Calculated properties

| compound | symmetry | system | method | Voronoi spin population of the atom [electrons] |
|---|---|---|---|---|
| diamond cubic Si | Fd-3m, no. 227 | Zn on a lattice site paired with C on a lattice site, charge 0, spin 1, about C3v symmetry, nucleus: Si with 4 Si at 2.35 to 2.37 Å, 2.35 Å from the atom with the most spin, mean of 6 alike | DD-PBE0 on HSE06 geometries | 0.042 |